Computed values

Compound; Functional; Phonon-limited resistivity at 300 K [μΩ cm]
L12 MgAg3; r2SCAN; 3